Calculated properties

transition-state theory on rev-vdW-DF2//r2SCAN+rVV10 predicts that the etch step (*Si)(*SiH)2SiH + CF2(g) → (*SiH)2SiH-CF2-*Si (CF2 inserting into the Si-Si back bond) on Si(110), with one H on each top Si atom (1.25 nm² cell) (remark: r2SCAN+rVV10 missed its lab check on barriers) has a log10 of the reaction rate per free site in s⁻¹ from the gas phase at 1 Torr and 25 °C of -20.0, a log10 of the reaction rate per free site in s⁻¹ from the gas phase at 1 Torr and 250 °C of -10.9, a log10 of the reaction rate per free site in s⁻¹ from the gas phase at 1 Torr and 600 °C of -5.9 and a common logarithm of the rate coefficient in s⁻¹ for crossing the barrier from the adsorbed state at 25 °C of -12.2.
transition-state theory on r2SCAN+rVV10 gives the etch step (*O)2SiF(OH) + HF(g) → (*O)SiF2(OH) + *OH (HF breaking the Si-O back bond) on hydroxylated α-quartz SiO₂(0001) with 9.7 geminal silanols per nm² (1.44 nm² supercell) (remark: this method missed its lab check on barriers) a log10 of the reaction rate per free site (s⁻¹) from the gas at 1 Torr and 25 °C of -15.5, a log10 of the reaction rate per free site (s⁻¹) from the gas at 1 Torr and 250 °C of -7.8, a log10 of the reaction rate per free site (s⁻¹) from the gas at 1 Torr and 600 °C of -3.6, a log10 of the unimolecular rate constant in s⁻¹ at 25 °C, adsorbed state to transition state of -14.3, a log10 of the unimolecular rate constant in s⁻¹ at 250 °C, adsorbed state to transition state of -2.8 and a log10 of the unimolecular rate constant in s⁻¹ at 600 °C, adsorbed state to transition state of 3.3.